DFT results

Q: What does DFT-HSE06 give for V5Al in Cmmm?
A: The density of states within about 0.2 eV of the Fermi energy is 0.569 states/eV per atom, the Hill shear modulus is 71.89 GPa, the VRH Young's modulus is 191.1 GPa, the Poisson's ratio (Voigt–Reuss–Hill average) is 0.329, the longitudinal wave velocity of the polycrystalline aggregate is 6.966 km s⁻¹ and the transverse elastic wave velocity in the polycrystal is 3.518 km s⁻¹.

Q: What does WC give for ScTi2B4 in Immm?
A: The density of states within about 0.2 eV of the Fermi energy is 0.472 states/eV per atom.

Q: What does DFT-r2SCAN give for RhPtZnSn in Pmmm, orthorhombic?
A: The density of states within about 0.2 eV of the Fermi energy is 0.266 states/eV per atom, the Drude ħω_p (rms average over x, y and z) is 6.597 eV and the direction-averaged resistivity scaling figure of merit (ρ0λ) is 11.70 10⁻¹⁶ Ω m².

Task: estimate the optB88-vdW result for Fe2CoGe in P4/mmm, tetragonal (+0.5% (100) biaxial strain).
Answer: density of states within about 0.2 eV of the Fermi energy 0.955 states/eV per atom, mean Fermi speed 1.848 10⁵ m/s, spin polarization P close to the Fermi level -70.70 % and highest spin moment of any atom 2.324 Bohr magnetons